DFT results

When the reaction [C5H13O2Si]* + Mo(CO)6 → [C5H13O2Si]Mo(CO)5* + CO at a full inhibitor layer of trimethoxy(propyl)silane (bound by Si(nPr)(OMe)3 + H* → SiC5H13O2* + CH4O; 2.8 per nm²) on amorphous SiO2 with 4.1 OH per 100 Å² of surface (1.45 nm² supercell) is calculated with optB88-vdW//r²SCAN+rVV10 (remark: not checked against measurements; one patch of a glass that a learned potential made; the slab has a lower form), the transition-state energy referenced to the reactants at infinite separation is 0.95 eV, the activation energy from the adsorbed state is 1.60 eV, the reaction energy with the products still adsorbed, referenced to the separated reactants is 0.70 eV and the reaction energy from the separated reactants to the separated products is 0.71 eV.
We ran r²SCAN+rVV10 on the reaction Ru(chd)(CO)3 → Ru(chd)(CO)2* + CO* (Ru(chd)(CO)3 = tricarbonyl(1,3-cyclohexadiene)ruthenium) at a full inhibitor layer of bis(dimethylamino)dimethylsilane (bound by SiMe2(NMe2)2 → SiC6H17N2* + ½ H2; 1.9 per nm²), less one molecule per cell, on Ru (0001), bare (1.57 nm² supercell) (remark: not checked against measurements; an unconfirmed saddle) and found that its transition-state energy referenced to the reactants at infinite separation is -3.83 eV, its activation energy from the adsorbed state is 0.01 eV and its shift of the transition-state energy by the inhibitor, inhibited less uninhibited surface, each at its best site is 0.23 eV.